DFT results

r²SCAN run on ordered Mo0.5W0.5Ni2Si3 [Pm, No. 6] finished: mean Mo–neighbor distance (10 nearest neighbors) = 2.614 Å, mean W–neighbor distance (10 nearest neighbors) = 2.618 Å